Simulation summary

Ti₆ZnAs₂ (space group P6̄2m) was studied in r2SCAN+D3(BJ), where its E_form equals -0.7 eV per atom.

Within r²SCAN, Pd₈Zn₂Sb (space group C2/m) is found to have an E_form of -0.4 eV per atom.

molybdenum phosphide (space group I4₁md) was studied in BEEF-vdW (remark: doubtful: it includes the strain energy of another functional's geometry), where its E_form equals -0.6 eV per atom.

In2SbSe (space group P4/mmm) was studied in LDA (remark: doubtful: it includes the strain energy of another functional's geometry), where its E_form equals -0.3 eV per atom.

In2ZrCl6 (space group C2/m) was studied in PBEsol, where its E_form equals -1.4 eV per atom.

TaW₂Sn (space group Ama2) was studied in r2SCAN-L, where its E_form equals 0.2 eV per atom.

ZrCu₂Ga (space group P6₃/mmc) was studied in PBEsol, where its E_form equals -0.4 eV per atom.

When Bi2S3O12 (phase not stated) is measured, the formation enthalpy is -2544.3 kJ/mol (298 K). Within PBEsol, Bi₂S₃O₁₂ (space group C2/c) is found to have an E_form of -1.5 eV per atom.

Co₃NiSe₈ (space group C2/m) was studied in rVV10, where its E_form equals -0.3 eV per atom.

Within HSE06, Ba₂ZnBiSb (space group Cmc2₁) is found to have an E_form of -0.9 eV per atom.

InAl4AsSb4 (space group Imm2) was studied in PET-OMat-S (machine-learned potential), where its E_form equals -0.2 eV per atom.

Within WC, BaSbAs₂ (space group C2/m) (remark: doubtful: it includes the strain energy of another functional's geometry) is found to have an E_form of -0.6 eV per atom.

Mg₂Sn₃O₈ (space group C2/m) was studied in WC, where its E_form equals -2.0 eV per atom.

Cs₂HgClBr₃ (space group Immm) was studied in LDA (remark: doubtful: it includes the strain energy of another functional's geometry), where its E_form equals -1.6 eV per atom.

Within PBEsol, TiCoNi₂Si₂ (space group P2₁/m) is found to have an E_form of -0.7 eV per atom.

MgCd4SeTe4 (space group Cm) was studied in LDA (remark: doubtful: it includes the strain energy of another functional's geometry), where its E_form equals -0.5 eV per atom.

Sc₄Nb₄BiAs₃ (space group Amm2) was studied in PBEsol, where its E_form equals -0.8 eV per atom.

MgTl₂SiSe₄ (space group I4̄2m) was studied in AM05, where its E_form equals -0.7 eV per atom.

Cr4Cu2CN (space group Pmm2) was studied in PBEsol, where its E_form equals -0.1 eV per atom.

Within PET-OMat-S (machine-learned potential), Sr₄BiBr₅ (space group C2/m) is found to have an E_form of -1.9 eV per atom.

Within SOGGA11, VCr₂Rh₅ (space group I4/mmm) (remark: doubtful: it includes the strain energy of another functional's geometry) is found to have an E_form of -0.2 eV per atom.

Sc3Mn2IrSnGe2 (space group Amm2) was studied in r²SCAN, where its E_form equals -0.7 eV per atom.

ZrNb₅Ir₂ (space group P4̄m2) was studied in PBEsol, where its E_form equals -0.4 eV per atom.

Within PBEsol, cobalt antimonate (space group P3̄1m) (remark: not the ground state) is found to have an E_form of -1.3 eV per atom.

K2SCl4Br2 (space group I4/m) was studied in r²SCAN, where its E_form equals -1.1 eV per atom.

Ba₂HgO₂Br₂ (space group C2/m) was studied in HSE06, where its E_form equals -2.1 eV per atom.

Sr₃Al₂MoO₉ (space group P3̄m1) was studied in SOGGA (remark: doubtful: it includes the strain energy of another functional's geometry), where its E_form equals -2.9 eV per atom.

Within SevenNet-l3i5 (machine-learned potential), magnesium hafnate (space group R3̄) is found to have an E_form of -3.2 eV per atom.

Within PET-OMAD-S (machine-learned potential), Pb2CdS3 (space group Cmcm) is found to have an E_form of -0.5 eV per atom.

Within PBEsol, Hf₃TiNb₂CoSb₂ (space group Amm2) is found to have an E_form of -0.4 eV per atom.

CaLaZnIn (space group F4̄3m) was studied in PET-OMAD-S (machine-learned potential), where its E_form equals -0.4 eV per atom.

Within SevenNet-l3i5 (machine-learned potential), FePd₂Zn (space group P4/mmm) is found to have an E_form of -0.3 eV per atom.